DFT results

Within RPBE//r2SCAN+rVV10, the reaction O-H* + HfCl4 → O-HfCl3* + HCl (first ligand exchange) on hydroxylated hexagonal La2O3(0001) surface with 10.0 OH/nm² (slab model with a 1.20 nm² lateral cell) (remark: r2SCAN+rVV10 missed its lab check on barriers; a higher saddle may lie on the way; a lower path may exist; other bonds change too; the saddle may be that of another motion) is found to have an activation barrier (from the adsorbed state) of 1.16 eV, a transition-state energy (relative to the separated reactants) of -0.67 eV and a reverse barrier (from an intermediate) of 1.28 eV.

A surface Co atom (bonded to 6 Si, and to C of the adsorbate; 0.5 Å below the adsorbate-free surface's top heavy atom) beside reacted CF2 (split into CF (on Co and Si) and F (on Si)) on CoSi2(111) (bare, Si-Co-Si termination) (areal coverage of 0.91 per square nanometer) was studied in PBEsol ΔSCF on r2SCAN+rVV10 geometries (remark: its lab check passed, but had no case like this; other products may be lower), where its core-level Co 2p3/2 binding-energy shift (relative to the substrate's own line) equals -0.27 eV.